Simulation summary

polar orthorhombic (Pca21) Hf0.5Zr0.5O2 with Sc on 6.25% of the cation sites and W on 3.12% of the cation sites, stress-free, one quasi-random Zr15Hf14Sc2WO64 cell, uniform polarization reversal with oxygen crossing the cation planes, through Pbcm / r2SCAN (remark: the same calculation in r2SCAN+rVV10 missed its lab check; real films switch at far lower fields) / homogeneous-switching coercive field from the path's steepest slope, forward 16.7 MV/cm / backward intrinsic coercive field (maximum-slope estimate from the switching path) 16.6 MV/cm
polar o-Hf0.5Zr0.5O2 with 12.5% of the cations replaced by Ga and 3.12% of the O sites left vacant as compensation, biaxially strained (0%) (001) film, single Hf14Zr14Ga4O62 SQS, coherent polarization reversal, O-crossing path through Pbcm (cation planes traversed) / r²SCAN+rVV10 (remark: this method missed its lab check; includes an atom's hop to another site; real films switch at far lower fields) / homogeneous-switching coercive field from the path's steepest slope, forward 17.4 MV/cm / backward intrinsic coercive field (maximum-slope estimate from the switching path) 13.5 MV/cm